According to r2SCAN meta-GGA, Ir4PdAl5 in #123 has a bare plasma frequency ωpl of 4.51 eV, a Fermi velocity vF (rms) of 9.17 ×10⁵ m/s, a λ × ρ0 of 23.5 ×10⁻¹⁶ Ω m², a minimum plasma frequency of 4.19 eV, a highest plasma frequency ωp in any direction of 5.09 eV and a ρ0λ along the best axis of 19.4 ×10⁻¹⁶ Ω m².